First-principles data

Q: What does r2SCAN+rVV10//rev-vdW-DF2 give for O2 adsorbed on the Ru(10-15) surface with 1.8 preadsorbed EtCp ligands per nm² (1.69 nm² cell) (remark: the same calculation in rev-vdW-DF2 missed its lab check on clean surfaces; an adsorbed state may be short-lived; it may split as it lands)?
A: The adsorption energy, with more negative values meaning stronger binding is -2.27 eV.

Task: estimate the RPBE//rev-vdW-DF2 result for MoO2(acac)2 adsorbed on Mo(321) precovered with 5.4 CO per nm² (1.67 nm² cell, acac: acetylacetonate) (remark: the same calculation in rev-vdW-DF2 missed its lab check on clean surfaces).
Answer: adsorption energy, with more negative values meaning stronger binding -1.17 eV